Computed values

Formula, Symmetry, Case, Method, Remark, Result
Na at the Cu(111)/bcc Ta(110) coincidence interface, -, "0.78 nm² of interface per solute atom, supercell with 14:10 surface cells, rotation angle 10.2°, in-plane strains in Ta of 3.1% and -2.7%", DFT-r2SCAN, "this method missed its lab check; an idealized interface, with no sites tried inside the Ta; the conductor would break within itself first", Rice-Wang change in the work of separation per solute atom (negative if embrittling) (solute on the Ta fracture surface) -2.47 eV; change in the work of separation per area (solute on the Ta fracture surface) -0.51 J/m²
rhodium aluminide, "Pm-3m, cubic", "vacancy-mediated migration of yttrium, substitutional on the Al site, paired with an Al vacancy, chemical potentials limited by the elemental phases or spontaneous vacancy formation, competing compounds neglected", PBEsol on r²SCAN geometries, the same calculation in r2SCAN missed its lab check; an upper bound; diffusion in real samples may be far faster, activation energy of diffusion with equilibrium vacancies (Rh-rich) 1.93 eV; activation energy of diffusion with equilibrium vacancies (Al-rich) 3.87 eV
Si–N bond rupture upon H3PO4 attack on the silicon nitride model compound SiF3-NHSiF3 in aqueous media, -, "1 M etchant, 3 more waters treated explicitly, associative channel", r²SCAN-D4/SMD//B3LYP-D4, this method missed its lab check; ωB97M-V's Si-N barriers are far below those from measured etch rates, "Gibbs energy barrier at 25 °C (largest rise from the reactants or any minimum reached first) 37.9 kJ/mol; log10 of the Eyring rate per bond in s⁻¹ (25 °C, 1 mol/L of etchant) 6.1"
IrO2, P42/mnm, "S trapped at a vacancy of O, S next to 3 Ir and 1 O", DFT-r2SCAN, -, shortest S-Ir distance 2.08 Å; shortest S-O distance 2.53 Å; distance of S from the nearest ideal O site (a vacated one) 0.06 Å